Computed values

CsNaTlCl6 (Cm) by r2SCAN+rVV10 -> shortest Tl–Cl distance 2.43 Å, closest Cl–Cl contact distance 2.71 Å, shortest Na–Cl distance 2.71 Å, shortest Cs–Cl distance 3.37 Å
C13H16N4O4S (P-1) by r2SCAN+rVV10 -> shortest H–O distance 0.97 Å, shortest H–N distance 1.02 Å, shortest C–H distance 1.08 Å, shortest O–N distance 1.23 Å, shortest C–O distance 1.24 Å, shortest C–N distance 1.33 Å
PdS2O5 (Cmcm) by r2SCAN+rVV10 -> shortest S–O distance 1.51 Å, shortest Pd–O distance 2.02 Å
BaMnUO6 (P312) by r2SCAN+U -> shortest Mn–O distance 1.92 Å, shortest U–O distance 2.08 Å, shortest Ba–O distance 2.70 Å
Sn3Sb8 (R-3m) by r2SCAN+rVV10 -> closest Sb–Sb contact distance 2.94 Å, shortest Sn–Sb distance 2.97 Å
CaAcCr2O8 (I-4m2) by r2SCAN+U -> shortest Cr–O distance 1.65 Å, shortest Ac–O distance 2.49 Å, shortest Ca–O distance 2.49 Å
Bi2CrO6 (P4_2/mnm) by r2SCAN meta-GGA -> shortest Cr–O distance 1.97 Å, shortest Bi–O distance 2.17 Å
TlCrGe2Cl8 (P-3) by r2SCAN+U+rVV10 -> shortest Ge–Cl distance 2.25 Å, shortest Cr–Cl distance 2.35 Å, shortest Tl–Cl distance 3.29 Å
MnAg3Au6 (P-1) by r2SCAN meta-GGA -> shortest Mn–Au distance 2.81 Å, closest Au–Au contact distance 2.84 Å, shortest Ag–Au distance 2.86 Å, closest Ag–Ag contact distance 2.88 Å
LaCuSn3 (Cmmm) by r2SCAN meta-GGA -> shortest Cu–Sn distance 2.50 Å, shortest La–Sn distance 3.45 Å
Ni3AuGa2 (P4/mmm) by r2SCAN meta-GGA -> shortest Ni–Ga distance 2.43 Å, shortest Ni–Au distance 2.70 Å
ThNp3S4 (Cmmm) by r2SCAN meta-GGA -> shortest Np–S distance 2.81 Å, shortest Th–S distance 2.85 Å